Calculated properties

With ωB97X-D3(BJ), we obtain for the gas-phase silylation TaCp(CO)4 + SiH4 → Ta(SiH3)(CO)4 + CpH (remark: an atom bridges the metal and another atom in the product) an interatomic distance R(Ta-Si) of the newly created bond in the first product of 2.41 angstrom, a Ta–Si Mayer bond order in the first product (new bond) of 1.00 and a net atomic charge of Ta in the first product by Hirshfeld partitioning of 0.18 e.